With r2SCAN+rVV10//rev-vdW-DF2, we obtain for the reaction H2* → 2 H* on Al-terminated θ-CuAl2(001) precovered with 15.7 Al per nm² (periodic surface cell of 1.46 square nanometres) (remark: the same calculation in rev-vdW-DF2 missed its lab check on clean surfaces' barriers; a stray imaginary mode, so a lower structure may lie near; the surface itself rearranges) a forward activation barrier from the adsorbed reactant of 0.62 eV.
With rev-vdW-DF2, we obtain for the reaction MoOCl4* → MoOCl3* + Cl* on Mo(110) precovered with 5.3 Cl per nm² (1.12 nm² cell) (remark: this method missed its lab check on clean surfaces' barriers; the layer rearranges into a higher form than its reference, and a lower one may exist; it may split as it lands) a forward activation barrier from the adsorbed reactant of 0.32 eV and a reverse reaction barrier with respect to separately adsorbed products of 0.83 eV.